PBE+D3(BJ) run on Cd2ZnTe3 in Imm2, tellurium-site arsenic (next to 2 Cd and 2 Zn), dopant: As, 6.67% finished: computed largest energy gap near the Fermi level = 0.845 eV, computed energy gap between occupied and unoccupied states = 0.000 eV